DFT results

| formula | space group | system | method | remark | result | lab value |
|---|---|---|---|---|---|---|
| MgZn2O3 | Pmm2 | S substituting for O (site 4 of 4), 1 in 24 | DFT-PBE | - | energy of substitution 2.52 eV | - |
| Al2CTe(11-20) slab | R3m | t_film = 7.3 Å | WC | doubtful: it includes the strain energy of another functional's geometry | specific surface energy 0.64 J/m^2 | - |
| Pb6S5Se | P-3m1 | - | DFT-PBEsol | - | volume 26.0 Å3/atom | - |
| NaNbO3 | - | (10-11) film, about 9 Å thick | DFT-PBEsol | - | valence band maximum below the vacuum level 6.45 eV | - |
| RuNiGeSi | P21/m | - | DFT-PBE | - | separation of the closest pair of atoms 2.343 angstrom | - |
| TaWMo(100) slab | I4mm | t_film = 7.9 Å | DFT-PBEsol | - | mean nearest-neighbour distance 2.628 angstrom; distance between the top and bottom atomic planes of the slab 6.330 angstrom; separation of the closest pair of atoms 2.526 angstrom | - |
| TiNb2TaC4 | P2/m | - | DFT-r2SCAN | - | unit cell dimension a 5.435 angstrom; lattice parameter b 3.139 angstrom; lattice parameter c 5.447 angstrom | - |
| zinc sulfide | R3m | - | DFT-PBE | - | unit cell dimension a 3.852 angstrom; lattice parameter c 37.83 angstrom; ρ 3.994 g/cm^3; mean nearest-neighbour distance 2.360 angstrom; separation of the closest pair of atoms 2.359 angstrom | a = 3.82, c = 37.44 Å (12R); ZnS (α, P63mc): density 3.98 g/cm³ (300 K) |
| Ge3Si13 | P1 | substitutional Al impurity at the Si site (site 4 of 13), 1 out of 26 | DFT-PBEsol | - | energy of substitution 0.78 eV | - |
| Li4HfZrO6 | C2 | - | DFT-PBE | - | ρ 5.308 g/cm^3; mean nearest-neighbour distance 2.073 angstrom; unit cell dimension a 5.443 angstrom; lattice parameter b 9.037 angstrom; lattice parameter c 5.430 angstrom; β (conventional cell) 112.8 deg | - |
| MgCd4ZnSeS5 | Pm | - | BLYP | doubtful: it includes the strain energy of another functional's geometry | ΔHf -0.90 eV/atom | - |
| Bi2Sb2Te5Se | - | sheet | LAK | doubtful | electron affinity (EA) 4.38 eV | - |
| PbF2 | Fm-3m | (111) surface, 6.8 Å film | DFT-r2SCAN | - | electron affinity (EA) 1.84 eV | - |
| PbSb2Te4 | R-3m | 2D slab, layer count 1 | DFT (LDA) | - | valence band maximum below the vacuum level 5.35 eV | - |
| Cu2HfP2 | P-3m1 | - | SevenNet-l3i5 (machine-learned potential) | - | ΔHf -0.63 eV/atom | - |
| CdAlGaS4 | C2 | - | DFT-PBE | - | effective mass of electrons 0.24 m_e | - |